Simulation summary

Crystal; Case; Functional; Remark; Result
HCHO* decomposition to HCO* + H* over Ir(111) in the presence of coadsorbed ethylcyclopentadienyl (EtCp) at 1.9 nm⁻²; simulation cell of 1.61 nm² in the surface plane; r²SCAN+rVV10//rev-vdW-DF2; not checked against measurements; ΔE_rxn (species adsorbed separately) -0.46 eV
the reaction cyclo[CCCHCHCH]* → CHCHCHCC* on Al/Cu-terminated η2-CuAl(001) (axes b < c < a); -; RPBE//rev-vdW-DF2; "not checked against measurements; the surface itself rearranges"; ΔE_rxn (species adsorbed separately) 1.43 eV
β-Si3N4(0001) with a mixed termination of 6.0 NH2 nm⁻² and 6.0 NH nm⁻²; "etch step (*N)SiF3 + SF4(g) → *N(SF3) + SiF4(g) (SF4 breaking the last Si-N back bond; once the site has reacted with 2 HF; the site also has a dative bond), periodic slab with a lateral area of 1.50 nm²"; r²SCAN+rVV10; "not checked against measurements; other bonds change too; the reference surface relaxed to a lower form"; "overall reaction energy (isolated reactants to isolated products) 0.48 eV; ΔE (separated reactants → adsorbed products) 0.13 eV"
reaction Al(N(CH3)2)3Cl* → Al(N(CH3)2)2Cl* + N(CH3)2* on Al/Cu-terminated θ-CuAl2(101); -; RPBE//rev-vdW-DF2; "this method puts whole depositions too far uphill; the surface itself rearranges"; ΔE_rxn (species adsorbed separately) -0.73 eV
the reaction OH* → H* + O* on Rh(100); -; rev-vdW-DF2; not checked against measurements; ΔE_rxn (species adsorbed separately) 0.03 eV
Si2H6* → 2 SiH3* on (CH3)3CN-precovered Mo(110) (1.7 (CH3)3CN/nm²); simulation cell of 1.75 nm² in the surface plane; rev-vdW-DF2; "not checked against measurements; an adsorbed state may be short-lived; only a state on top of the layer, and a chemisorbed one may have been missed; it may split as it lands"; ΔE_rxn (species adsorbed separately) -4.21 eV
bond scission of adsorbed CHNH that gives CH* and NH* on the Al-terminated (10-11) surface of Ni2Al3; -; rev-vdW-DF2; not checked against measurements; ΔE_rxn (species adsorbed separately) -1.30 eV
reaction Ru(cymene)(chd)* + O* → Ru(cymene)* + cyclo[CH(O)CH2CH2CHCHCH]* on Ru(10-11); chd: 1,3-cyclohexadiene, cymene: p-cymene; rev-vdW-DF2; this method puts whole depositions too far uphill; ΔE_rxn (species adsorbed separately) -2.34 eV